Calculated properties

AuCu<sub>2</sub>I<sub>3</sub> (space group P3m1), uniaxially strained by +2.4% along [11-20]
functional: r2SCANh
calculated band gap: 1.64 eV

PbGe9 (space group Imm2)
functional: GFN1-xTB (tight binding)
remark: without LO-TO splitting
highest phonon wavenumber at q = 0 (without LO–TO splitting): 224 cm-1

cuprous nitride (space group Pm-3m), [001] axis strained by -3.6%, remaining dimensions unchanged
functional: DFT-PBE
calculated band gap: 0.00 eV
experiment: unstrained Cu3N (Pm-3m): band gap = 1.75 eV

MnFe<sub>2</sub>Pt<sub>4</sub>Ni<sub>5</sub> (space group Pmm2), (100) biaxial strain, ε = -1%
functional: DFT (LDA)
largest Fe–ligand distance in the first coordination shell: 2.661 Å
ε<sub>zz</sub> (z normal to the (100) plane): 1.219 %

BaAuTeF (space group P4/nmm)
functional: DFT (LDA)
E<sub>form</sub>: -2.00 eV atom⁻¹

HfTaCSi (space group R3m)
functional: PET-OMat-S (machine-learned potential)
elastic stiffness coefficient c<sub>44</sub>: 21.46 GPa
ν (Hill average): 0.389
v<sub>L</sub> (polycrystal): 4.568 km/s
transverse elastic wave velocity in the polycrystal: 1.946 km/s
Debye temperature derived from elastic moduli: 266.6 K

gamma-copper monobromide
functional: DFT (LDA)
effective mass of electrons: 0.10 m_e
experiment: electron mass = 0.25 m_e (cubic (Td), single crystal)

CuIO<sub>3</sub> (space group P6<sub>3</sub>)
functional: DFT-PBE
remark: doubtful
hole conductivity effective mass (directional harmonic mean): 2.220 m_e

InGaP<sub>2</sub> (space group P3m1), using the InGaAs<sub>2</sub> cell parameters
functional: DFT (LDA)
frequency of the lowest Γ-point optical mode (negative values denote imaginary frequencies): 69.68 cm-1

In<sub>2</sub>GaAl<sub>2</sub>Sb<sub>5</sub> (space group Cm)
functional: rSCAN
hole conductivity effective mass (directional harmonic mean): 0.111 m_e

Tl<sub>3</sub>AsSe<sub>2</sub>S (space group Cm), uniaxially strained by +0.8% along [001]
functional: PBE0@PBE
calculated minimum direct energy gap: 2.178 eV

MgZn4O5 (space group P3m1), P3m1 order with 10% unlike pairs
functional: DFT-PBEsol
mass density: 5.121 g/cm^3
mean nearest-neighbour distance: 1.973 Å
cell parameter a: 3.247 Å
unit-cell parameter c: 25.98 Å

InGa<sub>2</sub>N<sub>3</sub> (space group P3m1)
functional: GW (G0W0 from PBE)
calculated minimum direct energy gap: 1.163 eV

Pb<sub>2</sub>Zn<sub>2</sub>S<sub>3</sub>Se (space group P3m1), using the Cd<sub>2</sub>Zn<sub>2</sub>S<sub>3</sub>Se cell parameters
functional: DFT-r2SCAN
calculated band gap: 0.93 eV

InGaN<sub>2</sub> (space group R3m)
functional: PET-OMAD-S (machine-learned potential)
volume: 13.4 Å3/atom

InGaAlAs<sub>3</sub> (space group Imm2)
functional: DFT-r2SCAN
volume: 24.6 Å3/atom